CuGa3Sb2Te2 in P-4m2; HSEsol; total magnetic moment per atom: 0.00 μB/atom
2H-SnS2 in P-3m1; vdW-DF3-opt2; density: 4.43 g/cc; energy relative to competing phases: -35 meV atom⁻¹; vs measured: density 4.5 g/cm³ (hexagonal)
Ge1 S1 Y2 in R-3m; DFT (r2SCAN); modulus of elasticity in shear: 48 GPa; Young modulus: 118 GPa
Au4 Sr1 Zn6 in P-6m2; DFT (r2SCAN); average volume per atom: 18.2 Å³/atom
alpha-Zr; DFT (r2SCAN); phonon contribution to the resistivity at T = 300 K along the best-conducting axis: 37.97 micro-ohm cm
C4 Hf1 Ti3 in Cmmm; r²SCAN, for the best-conducting or the mean polarisation (remark: above a zero of ε1 at 0.88 eV that is too damped to count); lowest plasmon energy for the most conductive or the average polarisation: 11.14 eV
Mg2 O8 Pt3 in P6_3mc; hybrid DFT (HSE06); calculated smallest valence-to-conduction band separation at the same k-point: 2.93 eV
Sc3HfSi8 in Pmm2; DFT (r2SCAN); average volume per atom: 16.6 Å³/atom